Simulation summary

crystal & symmetry & case & functional & remark & enthalpy of formation [eV per atom] \\
\hline
Ag1 In1 Pd2 Sc4 & R-3m & - & rev-vdW-DF2 & doubtful: it includes the strain energy of another functional's geometry & -0.62 \\
Mo$_{3}$Se$_{4}$Te$_{4}$V & #156 & - & rVV10 & - & -0.38 \\
Al$_{4}$CoPt$_{2}$ & #166 & - & HSE06 & doubtful: it includes the strain energy of another functional's geometry & -0.96 \\
Cu$_{2}$NbO$_{6}$V & #146 & - & PBEsol & - & -1.89 \\
HfMgZn & #129 & - & PBEsol & - & -0.10 \\
TiAu9 & C2/m & - & PBEsol & - & -0.15 \\
Co$_{5}$P$_{2}$Sr & #71 & - & r2SCAN & - & -0.28 \\
BaCaO2 & Pnma, no. 62 & - & MACE-MPA-0 (machine-learned potential) & - & -2.79 \\
Al$_{4}$GeRh & #141 & - & SCAN+rVV10 & doubtful: it includes the strain energy of another functional's geometry & -0.51 \\
Rb2PdBr2ClI & Amm2 & - & LAK & - & -1.53 \\
Cl$_{6}$KNa$_{2}$Y & #146 & - & HSE06 & - & -2.20 \\
Co$_{2}$Sc$_{7}$Se$_{2}$ & #44 & - & optPBE-vdW & doubtful: it includes the strain energy of another functional's geometry & -0.81 \\
C$_{6}$HfMo$_{2}$Ta$_{4}$Zr & #6 & - & r²SCAN+SOC & doubtful: it includes the strain energy of another functional's geometry & -0.60 \\
BaNi2Si & R-3m & - & MACE-MPA-0 (machine-learned potential) & - & -0.43 \\
Pb$_{3}$S$_{2}$Se$_{2}$Sn & #123 & - & rSCAN & doubtful: it includes the strain energy of another functional's geometry & -0.60 \\
BaSrCa2Zr2Ti2O12 & R3m & - & SevenNet-l3i5 (machine-learned potential) & - & -3.12 \\
CdHg$_{3}$Te$_{4}$ & #121 & - & PET-MAD-S 1.6 (machine-learned potential) & - & -0.30 \\
hafnium germanate & #141 & - & PBEsol & - & -2.64 \\
O$_{11}$SrTa$_{4}$ & #182 & - & PBEsol & - & -3.03 \\
VMnGa & I4mm & - & r2SCAN & - & -0.12 \\
K3Ag3SbAs & R3m & - & rev-vdW-DF2 & doubtful: it includes the strain energy of another functional's geometry & -0.33 \\
AuLa$_{3}$Rh & #63 & - & BEEF-vdW & doubtful: it includes the strain energy of another functional's geometry & -0.66 \\
Ga$_{2}$In$_{2}$PdSr & #36 & - & PET-OMat-S (machine-learned potential) & - & -0.44 \\
SSb$_{2}$Te$_{2}$ & #10 & freestanding sheet, 1-layer & SG4 & doubtful: it includes the strain energy of another functional's geometry & -0.11 \\